DFT results

Ga3PdSr2 (P-6m2) was studied in PET-MAD-S 1.6 (machine-learned potential), where its bulk elastic modulus equals 52 GPa.
Pd8W (I4/mmm) was studied in MACE-MPA-0 (machine-learned potential), where its bulk elastic modulus equals 181 GPa.